| compound | space group | method | result |
|---|---|---|---|
| α-Na3PS4 | - | r²SCAN | rms displacement at 298 K (Na, c) 0.180 Å; rms displacement at 298 K (Na, perpendicular to c) 0.205 Å; rms displacement at 298 K (P, c) 0.118 Å; rms displacement at 298 K (P, perpendicular to c) 0.114 Å; rms displacement at 298 K (S, c) 0.146 Å; rms displacement at 298 K (S, perpendicular to c) 0.138 Å |
| Ni(H2PO4)2·2H2O | P21/c | r2SCAN+U+rVV10 | rms displacement at 298 K (P, a) 0.091 Å; rms displacement at 298 K (P, b) 0.085 Å; rms displacement at 298 K (P, c) 0.077 Å; rms displacement at 298 K (O, a) 0.116 Å; rms displacement at 298 K (O, b) 0.117 Å; rms displacement at 298 K (O, c) 0.107 Å |
| CaMgF4 | C2/c, no. 15 | r²SCAN | rms displacement at 298 K (F, a) 0.096 Å; rms displacement at 298 K (F, b) 0.099 Å; rms displacement at 298 K (F, c) 0.100 Å |
| Ba2MgSbAs | Cmc21, no. 36 | r2SCAN+rVV10 | rms displacement at 298 K (Ba, a) 0.114 Å; rms displacement at 298 K (Ba, b) 0.119 Å; rms displacement at 298 K (Ba, c) 0.130 Å; rms displacement at 298 K (Mg, a) 0.101 Å; rms displacement at 298 K (Mg, b) 0.128 Å; rms displacement at 298 K (Mg, c) 0.135 Å |
| ZnSnSbAs | Cc, no. 9 | r2SCAN+rVV10 | rms displacement at 298 K (Sb, a) 0.103 Å; rms displacement at 298 K (Sb, b) 0.104 Å; rms displacement at 298 K (Sb, c) 0.106 Å; rms displacement at 298 K (As, a) 0.102 Å; rms displacement at 298 K (As, b) 0.104 Å; rms displacement at 298 K (As, c) 0.102 Å |
| ZrNi4P2 | P42/mnm, no. 136 | r²SCAN | rms displacement at 298 K (Zr, c) 0.064 Å; rms displacement at 298 K (Zr, perpendicular to c) 0.066 Å; rms displacement at 298 K (Ni, c) 0.069 Å; rms displacement at 298 K (Ni, perpendicular to c) 0.071 Å; rms displacement at 298 K (P, c) 0.059 Å; rms displacement at 298 K (P, perpendicular to c) 0.068 Å |
| Gd2WO6 | P2/c, no. 13 | r²SCAN | rms displacement at 298 K (O, a) 0.081 Å; rms displacement at 298 K (O, b) 0.080 Å; rms displacement at 298 K (O, c) 0.077 Å |
| anti-Ruddlesden–Popper Ca4As2O | I4/mmm, no. 139 | r²SCAN | rms displacement at 298 K (Ca, c) 0.103 Å; rms displacement at 298 K (Ca, perpendicular to c) 0.104 Å; rms displacement at 298 K (As, c) 0.080 Å; rms displacement at 298 K (As, perpendicular to c) 0.096 Å; rms displacement at 298 K (O, c) 0.179 Å; rms displacement at 298 K (O, perpendicular to c) 0.072 Å |
| AgSbTeO6 | P-31c | r²SCAN | rms displacement at 298 K (Ag, c) 0.110 Å; rms displacement at 298 K (Ag, perpendicular to c) 0.131 Å; rms displacement at 298 K (Sb, c) 0.101 Å; rms displacement at 298 K (Sb, perpendicular to c) 0.072 Å; rms displacement at 298 K (Te, c) 0.095 Å; rms displacement at 298 K (Te, perpendicular to c) 0.071 Å |
| BaSrMgSb2 | Cmc21, no. 36 | r2SCAN+rVV10 | rms displacement at 298 K (Mg, a) 0.103 Å; rms displacement at 298 K (Mg, b) 0.114 Å; rms displacement at 298 K (Mg, c) 0.131 Å; rms displacement at 298 K (Sb, a) 0.092 Å; rms displacement at 298 K (Sb, b) 0.104 Å; rms displacement at 298 K (Sb, c) 0.126 Å |
| CsSeCN | Pnma, no. 62 | r2SCAN+rVV10 | rms displacement at 298 K (N, a) 0.195 Å; rms displacement at 298 K (N, b) 0.209 Å; rms displacement at 298 K (N, c) 0.193 Å; rms displacement at 298 K (Se, a) 0.188 Å; rms displacement at 298 K (Se, b) 0.191 Å; rms displacement at 298 K (Se, c) 0.191 Å |
| Ga2AlN3 | Imm2, no. 44 | r²SCAN | rms displacement at 298 K (Ga, a) 0.057 Å; rms displacement at 298 K (Ga, b) 0.057 Å; rms displacement at 298 K (Ga, c) 0.057 Å; rms displacement at 298 K (Al, a) 0.057 Å; rms displacement at 298 K (Al, b) 0.056 Å; rms displacement at 298 K (Al, c) 0.057 Å |
| Mg6ZnMnO8 | P4/mmm, no. 123 | r2SCAN+U | rms displacement at 298 K (O, c) 0.066 Å; rms displacement at 298 K (O, perpendicular to c) 0.067 Å |
| Ba3Si2P4 | C2/c, no. 15 | r2SCAN+rVV10 | rms displacement at 298 K (P, a) 0.104 Å; rms displacement at 298 K (P, b) 0.094 Å; rms displacement at 298 K (P, c) 0.097 Å |
| NiIr2 | Immm, no. 71 | r²SCAN | rms displacement at 298 K (Ni, a) 0.071 Å; rms displacement at 298 K (Ni, b) 0.059 Å; rms displacement at 298 K (Ni, c) 0.060 Å; rms displacement at 298 K (Ir, a) 0.050 Å; rms displacement at 298 K (Ir, b) 0.051 Å; rms displacement at 298 K (Ir, c) 0.050 Å |
| YOs2Si2 | I4/mmm, no. 139 | r²SCAN | rms displacement at 298 K (Y, c) 0.075 Å; rms displacement at 298 K (Y, perpendicular to c) 0.076 Å; rms displacement at 298 K (Os, c) 0.064 Å; rms displacement at 298 K (Os, perpendicular to c) 0.053 Å; rms displacement at 298 K (Si, c) 0.067 Å; rms displacement at 298 K (Si, perpendicular to c) 0.063 Å |
| CoP | Pnma, no. 62 | r²SCAN | rms displacement at 298 K (Co, a) 0.056 Å; rms displacement at 298 K (Co, b) 0.070 Å; rms displacement at 298 K (Co, c) 0.061 Å; rms displacement at 298 K (P, a) 0.063 Å; rms displacement at 298 K (P, b) 0.061 Å; rms displacement at 298 K (P, c) 0.060 Å |
| HfSiO4 | I41/amd | r²SCAN | rms displacement at 298 K (Hf, c) 0.048 Å; rms displacement at 298 K (Hf, perpendicular to c) 0.051 Å; rms displacement at 298 K (Si, c) 0.046 Å; rms displacement at 298 K (Si, perpendicular to c) 0.055 Å; rms displacement at 298 K (O, c) 0.063 Å; rms displacement at 298 K (O, perpendicular to c) 0.075 Å |
| ZnIn2VO6 | P1, no. 1 | r2SCAN+U | rms displacement at 298 K (Zn, a) 0.076 Å; rms displacement at 298 K (Zn, b) 0.076 Å; rms displacement at 298 K (Zn, c) 0.097 Å; rms displacement at 298 K (In, a) 0.065 Å; rms displacement at 298 K (In, b) 0.067 Å; rms displacement at 298 K (In, c) 0.070 Å |
| BaGaTeO6 | P-31c, no. 163 | r²SCAN | rms displacement at 298 K (Ba, c) 0.086 Å; rms displacement at 298 K (Ba, perpendicular to c) 0.112 Å; rms displacement at 298 K (Ga, c) 0.099 Å; rms displacement at 298 K (Ga, perpendicular to c) 0.084 Å; rms displacement at 298 K (Te, c) 0.092 Å; rms displacement at 298 K (Te, perpendicular to c) 0.078 Å |
| high-temperature clinoenstatite (MgSiO3) | - | r²SCAN | rms displacement at 298 K (Mg, a) 0.079 Å; rms displacement at 298 K (Mg, b) 0.076 Å; rms displacement at 298 K (Mg, c) 0.069 Å; rms displacement at 298 K (Si, a) 0.060 Å; rms displacement at 298 K (Si, b) 0.066 Å; rms displacement at 298 K (Si, c) 0.060 Å |
| KNiAl2(PO4)3·2H2O | C2/c, no. 15 | r2SCAN+U | rms displacement at 298 K (K, a) 0.188 Å; rms displacement at 298 K (K, b) 0.130 Å; rms displacement at 298 K (K, c) 0.237 Å; rms displacement at 298 K (Ni, a) 0.075 Å; rms displacement at 298 K (Ni, b) 0.079 Å; rms displacement at 298 K (Ni, c) 0.087 Å |
| teepleite (Na2[B(OH)4]Cl) | - | r²SCAN | rms displacement at 298 K (Na, c) 0.124 Å; rms displacement at 298 K (Na, perpendicular to c) 0.127 Å; rms displacement at 298 K (H, c) 0.165 Å; rms displacement at 298 K (H, perpendicular to c) 0.178 Å; rms displacement at 298 K (B, c) 0.094 Å; rms displacement at 298 K (B, perpendicular to c) 0.103 Å |
| delafossite LaCuO2 | R-3m, no. 166 | r²SCAN | rms displacement at 298 K (La, c) 0.126 Å; rms displacement at 298 K (La, perpendicular to c) 0.074 Å; rms displacement at 298 K (Cu, c) 0.086 Å; rms displacement at 298 K (Cu, perpendicular to c) 0.129 Å; rms displacement at 298 K (O, c) 0.090 Å; rms displacement at 298 K (O, perpendicular to c) 0.104 Å |
| AlMoO3 | P21/m, no. 11 | r2SCAN+U | rms displacement at 298 K (O, a) 0.073 Å; rms displacement at 298 K (O, b) 0.070 Å; rms displacement at 298 K (O, c) 0.077 Å |
| Li2Nb2SeS3 | P3m1 | r²SCAN | rms displacement at 298 K (Li, c) 0.123 Å; rms displacement at 298 K (Li, perpendicular to c) 0.136 Å; rms displacement at 298 K (Nb, c) 0.061 Å; rms displacement at 298 K (Nb, perpendicular to c) 0.062 Å; rms displacement at 298 K (Se, c) 0.068 Å; rms displacement at 298 K (Se, perpendicular to c) 0.071 Å |
| SrVO2(PO4) | P21/c | r²SCAN | rms displacement at 298 K (P, a) 0.090 Å; rms displacement at 298 K (P, b) 0.071 Å; rms displacement at 298 K (P, c) 0.071 Å; rms displacement at 298 K (O, a) 0.108 Å; rms displacement at 298 K (O, b) 0.092 Å; rms displacement at 298 K (O, c) 0.098 Å |
| AgCu3O4 | P42/m, no. 84 | r²SCAN | rms displacement at 298 K (Ag, c) 0.102 Å; rms displacement at 298 K (Ag, perpendicular to c) 0.121 Å; rms displacement at 298 K (Cu, c) 0.073 Å; rms displacement at 298 K (Cu, perpendicular to c) 0.106 Å; rms displacement at 298 K (O, c) 0.081 Å; rms displacement at 298 K (O, perpendicular to c) 0.120 Å |
| Ba3OTe2 | Pnma, no. 62 | r2SCAN+rVV10 | rms displacement at 298 K (Ba, a) 0.114 Å; rms displacement at 298 K (Ba, b) 0.111 Å; rms displacement at 298 K (Ba, c) 0.111 Å; rms displacement at 298 K (O, a) 0.116 Å; rms displacement at 298 K (O, b) 0.121 Å; rms displacement at 298 K (O, c) 0.115 Å |
| AlCrMoO6 | P42nm, no. 102 | r2SCAN+U | rms displacement at 298 K (Al, c) 0.054 Å; rms displacement at 298 K (Al, perpendicular to c) 0.064 Å; rms displacement at 298 K (Cr, c) 0.049 Å; rms displacement at 298 K (Cr, perpendicular to c) 0.056 Å; rms displacement at 298 K (Mo, c) 0.047 Å; rms displacement at 298 K (Mo, perpendicular to c) 0.055 Å |
| Cu2MgSiTe3S | Cm, no. 8 | r2SCAN+rVV10 | rms displacement at 298 K (Si, a) 0.101 Å; rms displacement at 298 K (Si, b) 0.099 Å; rms displacement at 298 K (Si, c) 0.097 Å; rms displacement at 298 K (Te, a) 0.107 Å; rms displacement at 298 K (Te, b) 0.104 Å; rms displacement at 298 K (Te, c) 0.109 Å |
| KLi6TaO6 | R-3m, no. 166 | r²SCAN | rms displacement at 298 K (K, c) 0.135 Å; rms displacement at 298 K (K, perpendicular to c) 0.115 Å; rms displacement at 298 K (Li, c) 0.092 Å; rms displacement at 298 K (Li, perpendicular to c) 0.099 Å; rms displacement at 298 K (Ta, c) 0.057 Å; rms displacement at 298 K (Ta, perpendicular to c) 0.063 Å |